- cubic Ba3SiSe (Pm-3m): SevenNet-0 (machine-learned potential) G_Hill 10.90 GPa, VRH Young's modulus 26.99 GPa, C11 54.27 GPa, C12 -1.33 GPa, C44 5.12 GPa, VRH Poisson's ratio 0.238
- wurtzite CdTe (P63mc): Stillinger-Weber (force field) G_Hill 19.95 GPa, VRH Young's modulus 51.77 GPa, C11 70.59 GPa, C12 30.36 GPa, C13 26.97 GPa, C33 73.98 GPa; vs experiment: CdTe (F-43m): shear modulus = 14.2 GPa, Young's modulus = 38.1 GPa (literature aggregate value)
- FeCoMnNi (Pmmm): PET-OMat-S (machine-learned potential) G_Hill 80.58 GPa, VRH Young's modulus 195.6 GPa; vs experiment: FeCoMnNi (Fm-3m): shear modulus = 77 GPa (polycrystal)
- CdCoO2 (Pmc21): PET-OMat-S (machine-learned potential) G_Hill 25.16 GPa, VRH Young's modulus 69.97 GPa
- TiNb3Ru4 (Cmmm): SevenNet-l3i5 (machine-learned potential) G_Hill 30.78 GPa, VRH Young's modulus 88.58 GPa
- cubic BaSrHf2O6 (Fm-3m): DFT-LDA G_Hill 113.1 GPa, VRH Young's modulus 282.6 GPa, C11 390.9 GPa, C12 86.00 GPa, C44 92.51 GPa
- TiW6 (Fmmm): PET-OMAD-S (machine-learned potential) G_Hill 96.61 GPa, VRH Young's modulus 257.6 GPa, VRH Poisson's ratio 0.333, longitudinal sound velocity v_l (polycrystalline) 4.711 km/s, aggregate shear-wave velocity V_S 2.357 km/s, θ_D from the mean sound velocity 314.4 K
- monoclinic Ge3Hf3N8 (Cc): SevenNet-0 (machine-learned potential) G_Hill 43.74 GPa, VRH Young's modulus 116.2 GPa, VRH Poisson's ratio 0.329, longitudinal sound velocity v_l (polycrystalline) 4.950 km/s, aggregate shear-wave velocity V_S 2.501 km/s, θ_D from the mean sound velocity 341.0 K